Calculated properties

Q: What does binary-encounter-Bethe (BEB) theory on Hartree-Fock orbitals with an ωB97M-V threshold give for gaseous Ti(NMe2)3(O2CH) (name: tris(dimethylamido)(formato)titanium) (remark: not checked against measurements)?
A: The Maxwellian electron-impact ionization rate coefficient at Te = 2 eV is 8.5e-16 m³/s, the Maxwellian electron-impact ionization rate coefficient at Te = 3 eV is 5.9e-15 m³/s, the Maxwellian electron-impact ionization rate coefficient at Te = 5 eV is 3.6e-14 m³/s and the Maxwellian electron-impact ionization rate coefficient at Te = 10 eV is 1.9e-13 m³/s.

Q: What does binary-encounter-Bethe (BEB) theory on G0W0 levels//ωB97X-D3(BJ) give for gaseous WCp(CO)2(NO) (name: dicarbonyl(cyclopentadienyl)(nitrosyl)tungsten) (remark: not checked against measurements)?
A: The Maxwellian electron-impact ionization rate coefficient at Te = 2 eV is 1.3e-15 m³/s, the Maxwellian electron-impact ionization rate coefficient at Te = 3 eV is 7.8e-15 m³/s, the Maxwellian electron-impact ionization rate coefficient at Te = 5 eV is 4.1e-14 m³/s and the Maxwellian electron-impact ionization rate coefficient at Te = 10 eV is 1.9e-13 m³/s.

Task: estimate the binary-encounter-Bethe (BEB) theory on G0W0 levels//ωB97X-D3(BJ) result for gaseous GeBr3I (name: tribromoiodogermane) (remark: not checked against measurements).
Answer: Maxwellian electron-impact ionization rate coefficient at Te = 2 eV 7.1e-16 m³/s, Maxwellian electron-impact ionization rate coefficient at Te = 3 eV 5.9e-15 m³/s, Maxwellian electron-impact ionization rate coefficient at Te = 5 eV 3.7e-14 m³/s and Maxwellian electron-impact ionization rate coefficient at Te = 10 eV 1.7e-13 m³/s

Q: What does binary-encounter-Bethe (BEB) theory on G0W0 levels//ωB97X-D3(BJ) give for gaseous AsCl2(hmds) (name: (bis(trimethylsilyl)amino)dichloroarsine) (remark: not checked against measurements)?
A: The Maxwellian electron-impact ionization rate coefficient at Te = 2 eV is 8.5e-16 m³/s, the Maxwellian electron-impact ionization rate coefficient at Te = 3 eV is 7.6e-15 m³/s, the Maxwellian electron-impact ionization rate coefficient at Te = 5 eV is 5.2e-14 m³/s and the Maxwellian electron-impact ionization rate coefficient at Te = 10 eV is 2.8e-13 m³/s.